[PBEsol] Mg4Ga2O7 (P6_3/mmc), under an applied pressure of 8 GPa: conduction-band effective mass = 0.31 m_0
[PBE] KAgBrI (R3m), at 1.5 GPa: conduction-band effective mass = 0.28 m_0
[LDA] ordered Si0.5Ge2.5N4 (Pm), +1.5% (001) biaxial strain, out-of-plane dimension fixed: conduction-band effective mass = 0.30 m_0
[LAK] InAlO3 (I4/mcm): conduction-band effective mass = 0.26 m_0
[PBEsol] SrAl2HfO6 (P4/mmm): conduction-band effective mass = 0.55 m_0
[revPBE+D3(BJ)] AlBN2 (P-3m1), at 1.5 GPa: conduction-band effective mass = 0.57 m_0
[PBE] KLaTi2O6 (Amm2): conduction-band effective mass = 1.01 m_0
[PBEsol] yttrium oxychloride (YOCl) (Cmme), in the unit cell of NdOCl (remark: doubtful): conduction-band effective mass = 0.96 m_0
[PBE] GeSi3O8 (Cmmm), +1.6% biaxial strain in the (001) plane, other dimensions held: conduction-band effective mass = 0.40 m_0
[LDA+U] TiSn2SiO8 (P-1) (remark: doubtful): conduction-band effective mass = 1.19 m_0
[PBE] PbCaO2 (P-6m2): conduction-band effective mass = 1.00 m_0
[PBE] NaLi3H4 (Pmmm), +1.5% biaxial strain in the (100) plane: conduction-band effective mass = 0.38 m_0
[PBEsol] ordered SnSe1.25S0.75 (Cm) (remark: doubtful: the gap is so narrow that the bands may be inverted): conduction-band effective mass = 0.32 m_0
[PBEsol] SnSiO4 (P2): conduction-band effective mass = 0.47 m_0
[PBEsol] Al2SnO5 (Cmcm), +1.6% (001) biaxial strain, out-of-plane dimension fixed: conduction-band effective mass = 0.36 m_0
[rev-vdW-DF2] sulfur diiodide (SI2) (P4_2/mnm): conduction-band effective mass = 0.38 m_0